Computed values

With MACE-MPA-0 (machine-learned potential), we obtain for Pt3NiAl4 in P4/mmm (remark: doubtful: it relaxed to a cell whose proportions differ from the given one's by over 8%) a formation energy of -0.87 eV per atom.

With SevenNet-l3i5 (machine-learned potential), we obtain for IrRh5Pt4 in P4/mmm a formation energy of -0.04 eV per atom.

With HSE06, we obtain for MgAg2GeTe4 in I-42m a formation energy of -0.37 eV per atom.

With LDA, we obtain for ScPd2In7 in I4/mmm (remark: doubtful: it includes the strain energy of another functional's geometry) a formation energy of -0.40 eV per atom.

Calculations on FeCoNi2 in Pm with r2SCAN+rVV10 (remark: doubtful: it includes the strain energy of another functional's geometry) yield a formation energy of -0.05 eV per atom.

With HSE06+D3(BJ), we obtain for MgZnBi in C2/m (remark: doubtful: it includes the strain energy of another functional's geometry) a formation energy of -0.01 eV per atom.

With r2SCAN, we obtain for CuIn4AlSe8 in P-42m a formation energy of -0.71 eV per atom.

Calculations on Li4Ba4BiSb3 in I4mm with r2SCAN yield a formation energy of -1.12 eV per atom.